Simulation summary

| crystal | symmetry | functional | shear modulus [GPa] | Young's modulus [GPa] | Poisson ratio | density [g/cm³] | hydrostatic bulk modulus [GPa] | universal anisotropy index |
|---|---|---|---|---|---|---|---|---|
| SrB$_2$S$_4$ | #14 | r2SCAN | 27.8 | 70.6 | 0.27 | 2.97 | 48.5 | 0.88 |